DFT results

Crystal, Space group, System, Theory, Result
Gd3Ni2, R-3, species: H2, r2SCAN, negative of the reaction energy for H2 uptake 2.20 eV per molecule; first-step H2 uptake by mass 0.34 %
SmLu2Pd2, No. 148, species: H2 O2, r2SCAN, negative of the reaction energy for H2 uptake 2.30 eV per molecule; first-step H2 uptake by mass 0.28 %; negative of the reaction energy for O2 uptake 12.75 eV per molecule; first-step O2 uptake by mass 0.6 %
Ca5Pt2Sb, No. 140, species: H2, r2SCAN, negative of the reaction energy for H2 uptake 1.83 eV per molecule; first-step H2 uptake by mass 0.14 %